Simulation summary

clean Si(001)-(2×1) with one top-layer Sn neighbour that is not bonded to the reaction site, at the nearest like site, reaction GeH4(g) → GeH3* + H* (dissociative adsorption) at the two atoms of one dimer (bare Si and bare Si), cell cross-section 2.36 nm² parallel to the surface | HSE06-D3(BJ)//r²SCAN+rVV10 (remark: r2SCAN+rVV10 missed its lab check on barriers) | Ea (relative to the adsorbed state) 0.35 eV | transition-state energy relative to the separated reactants -0.16 eV | activation energy for the back reaction 2.25 eV
quartz (SiO2) (P3_221, trigonal), defect pair of P substituting for Si and interstitial O, charge 0, spin 1/2, about C2 symmetry, nucleus: Si with 4 O at 1.61 to 1.62 Å, 3.26 Å from the atom with the most spin, mean of 2 alike | PBEsol on HSE06 geometries (remark: the isotropic part lacks core polarization) | Si-29 contact hyperfine constant -0.01 MHz | ²⁹Si anisotropic HFCC A_aniso (A∥ = A_iso + 2A_aniso) -0.33 MHz